intermetallic MnRh₆Ir [P4/mmm] was studied in r²SCAN, where its states at the Fermi level per eV per atom of its element (Mn 3d) equals 0.43, its states at the Fermi level per eV per atom of its element (Rh 4d) equals 0.94 and its states at the Fermi level per eV per atom of its element (Ir 5d) equals 1.20.